[r2SCAN] InGaZnO4 with an amorphous structure, O atom (bonded to 2 Ga and 2 Zn; 3.48 Å from the defect) at an O vacancy (charge 0; the missing O was bonded to 2 In, 1 Ga and 1 Zn; nearest metals In at 1.9 Å, Zn at 2.0 Å, Ga at 2.0 Å, In at 2.1 Å and Zn at 3.3 Å) (remark: not checked against measurements; a learned potential made the glass; with the core hole its sign may differ): initial-state contribution to the O 1s binding energy shift from the average over O atoms in the defect-free film = 0.01 eV, O 1s binding energy shift in the initial-state approximation, relative to the same atom without the defect = -0.24 eV
[r2SCAN] In-Ga-Zn oxide (amorphous, 2:1:2 metal atomic ratio), O atom (bonded to 2 In, 1 Ga and 1 Zn; to 2 In and 1 Ga without the defect; 1.72 Å from the defect) at interstitial H (charge -1; as a hydroxyl; nearest metals Ga at 2.3 Å, In at 2.4 Å, In at 2.6 Å, Zn at 2.7 Å and In at 2.9 Å) (remark: not checked against measurements; a learned potential made the glass; metals trap two of the electrons, and in HSE06 such forms are almost never as stable as charge +1; without the cell's charged background, about 0.2 eV higher per unit of positive charge; with the core hole its sign may differ): initial-state contribution to the O 1s binding energy shift from the average over O atoms in the defect-free film = -0.20 eV, O 1s binding energy shift in the initial-state approximation, relative to the same atom without the defect = -0.70 eV